DFT results

monoclinic FePO4 in P21/c / r2SCAN+U / shear elastic modulus 31 GPa / Young's modulus 79 GPa
ZnAlSbTe in Pmn21 / r2SCAN / shear elastic modulus 28 GPa / Young's modulus 72 GPa
ScCm7Mo6O30 in R-3 / r2SCAN+U / shear elastic modulus 30 GPa / Young's modulus 82 GPa
Zn3BeSi2O8 in R3 / r2SCAN / shear elastic modulus 46 GPa / Young's modulus 125 GPa
TaW2GeSi5 in I4mm / r2SCAN / shear elastic modulus 179 GPa / Young's modulus 419 GPa
Ti2Ge2N5 in P-3m1 / r2SCAN / shear elastic modulus 80 GPa / Young's modulus 192 GPa
GaAl4As5 in R3m / r2SCAN / shear elastic modulus 45 GPa / Young's modulus 113 GPa
Mg4Pt3H4 in I4/mmm / r2SCAN / shear elastic modulus 40 GPa / Young's modulus 107 GPa
LiLuSn in F-43m / r2SCAN / shear elastic modulus 23 GPa / Young's modulus 59 GPa
Cs4RbSnP3 in P21/c / r2SCAN+rVV10 / shear elastic modulus 8.8 GPa / Young's modulus 22.8 GPa
YInTe4 in I4/mcm / r2SCAN+rVV10 / shear elastic modulus 18 GPa / Young's modulus 46 GPa
Rb7GaP8O24 in P1 / r2SCAN+rVV10 / shear elastic modulus 12 GPa / Young's modulus 32 GPa
Ba6IrAu in Fdd2 / r2SCAN / shear elastic modulus 6 GPa / Young's modulus 15 GPa
BaBi2O4 in C2/c / r2SCAN+rVV10 / shear elastic modulus 11 GPa / Young's modulus 29 GPa
PbSn2PoTe2 in Pnma / r2SCAN+rVV10 / shear elastic modulus 14 GPa / Young's modulus 35 GPa
Ba4Bi2Cd2O10(O2) in Amm2 / r2SCAN+rVV10 / shear elastic modulus 37 GPa / Young's modulus 99 GPa
BPH4 in Pmmn / r2SCAN+rVV10 / shear elastic modulus 12 GPa / Young's modulus 30 GPa
CuAl3Sb2Te2 in P-4m2 / r2SCAN / shear elastic modulus 30 GPa / Young's modulus 75 GPa
ZnGaNOF6 in Pnma / r2SCAN+rVV10 / shear elastic modulus 24 GPa / Young's modulus 57 GPa
SnBi3Sb6 in R3m / r2SCAN+rVV10 / shear elastic modulus 17 GPa / Young's modulus 43 GPa
ScIn3Ga6O12N2 in P3m1 / r2SCAN / shear elastic modulus 86 GPa / Young's modulus 226 GPa
HgGaAsCl2 in Fddd / r2SCAN / shear elastic modulus 9 GPa / Young's modulus 25 GPa
La4Rh3 in I-43d / r2SCAN / shear elastic modulus 17.5 GPa / Young's modulus 48 GPa
Zr3Te4 in P-3m1 / r2SCAN+D4 / shear elastic modulus 31 GPa / Young's modulus 75 GPa